Calculated properties

formula, space group, functional, bulk modulus [GPa]
WZr₂Ge₂, P4/mbm, PET-MAD-S 1.6 (machine-learned potential), 142
Al₂Sr₄C, I4₁/amd, SevenNet-l3i5 (machine-learned potential), 34